Simulation summary

Q: What does optB86b-vdW on r²SCAN geometries give for Ti_{i} migration in orthorhombic Ni2Si (Pnma) (lattice parameters b < a < c) (remark: not checked against measurements; the whole cell distorts, so it may depend on the cell's size)?
A: The migration barrier Em (∥ [010]) is 1.33 eV, the Em (3D) is 1.79 eV and the transition-state solution energy of Ti, highest saddle, vs. elemental bulk Ti is 4.00 eV.

Task: estimate the PBEsol result for He_{i} migration in cubic Y2O3 (Ia-3) (path: the lowest for long-range travel, charge 0) (remark: not checked against measurements).
Answer: migration barrier 0.80 eV, pressure derivative of the migration barrier, dE_m/dP 2.1 Å³, strain derivative of the migration barrier for biaxial strain in the (001) plane (tensile positive), minimum over orientations -28 meV/%, strain derivative of the migration barrier for biaxial strain in the (001) plane (tensile positive), maximum over orientations -3 meV/%, min. dE_m/dε over orientations (uniaxial stress ∥ [110], tensile ε > 0) -30 meV/% and highest change in migration barrier per unit tensile strain over all orientations, uniaxial stress along [110] 8 meV/%